Computed values

DFT (PBEsol) run on Mn at the bcc Mo Σ17 (530)[001] symmetric tilt grain boundary, solute concentration at the boundary of 1 atom/0.87 nm² (remark: only its sign in r2SCAN was checked against measurements) finished: change in ideal work of separation per segregant atom, Rice-Wang thermodynamic model, segregant at its most favourable site on either fracture surface (negative if embrittling) = -0.12 eV
RPBE run on fcc Cu symmetric tilt Σ5 (310)/[001] GB with H solute, solute concentration at the boundary of 1 atom/0.81 nm² (remark: only its sign in r2SCAN was checked against measurements) finished: change in ideal work of separation per segregant atom, Rice-Wang thermodynamic model, segregant at its most favourable site on either fracture surface (negative if embrittling) = -0.40 eV